hafnon (HfO4Si), pair made of substitutional fluorine on the oxygen site and a silicon-on-hafnium antisite, net charge -1 e by r²SCAN (remark: such values missed their lab check, which had only other elements) → initial-state Hf 4f binding-energy shift from the perfect crystal (one atom 3.0 Å from the defect's centre) -0.23 eV, initial-state Hf 4f binding-energy shift from the perfect crystal (one atom 3.7 Å from the defect's centre) -0.80 eV